{"formula": "AuCu₂InSn₄ intermetallic", "sg": "P3̄m1", "xc": "MACE-MPA-0 (machine-learned potential)", "remark": "without LO-TO splitting", "highest optical phonon frequency at Γ [cm⁻¹]": 148}